Calculated properties

Q: What does LDA on r²SCAN+rVV10 geometries give for a free-standing rutile (P42/mnm) SnO₂(100) slab with 6 cation layers (3 adsorbed HF per face in a 2×1 cell (30 Å²)) (remark: not checked against measurements; some molecules are loosely bound and turn easily; sensitive to the arrangement of H)?
A: The size of the vacuum-level shift from one face to the other is 0.00 eV.

Task: estimate the HSE06 on r²SCAN+rVV10 geometries result for a free-standing (010) film of 6 cation layers cut from monoclinic (P21/c) Hf0.5Zr0.5O2 (Hf and Zr in alternate planes, at +3% biaxial strain, bare) (remark: not checked against measurements).
Answer: size of the vacuum-level shift from one face to the other 0.01 eV